Compound, Symmetry, System, Functional, Result
orthorhombic Pb4Mg2Ge2SeS7, Fmm2, -, DFT-HSE06, volume per atom 23.0 Å³ per atom
SbTeCl, -, "neutral Te-on-Cl antisite in a sheet, 36-atom cell", HSE06+D3(BJ), calculated largest energy gap near the Fermi level 1.361 eV; cell spin magnetic moment 1 μB; max. atomic spin moment ms 0.232 μB